Within r2SCAN on HSE06 geometries, the Sc_{Hf}-Mg_{Hf} complex in ferroelectric orthorhombic HfO2 (charge 0, spin 1/2, about C1 symmetry, nucleus: Hf with 7 O at 2.03 to 2.26 Å, 4.61 Å from the atom with the most spin) (remark: a lower, rearranged state exists; the electron may be partly the host's own; the isotropic part lacks core polarization) is found to have an isotropic component of the ¹⁷⁷Hf hyperfine tensor of 4.03 MHz and a dipolar ¹⁷⁷Hf hyperfine coupling constant T (A∥ = a_iso + 2T) of 1.55 MHz.